DFT results

Compound & Space group & System & Theory & Work function φ [eV] \\
\hline
PaCo & Cmcm & (010) surface, no spin & r²SCAN+rVV10 & 4.0 \\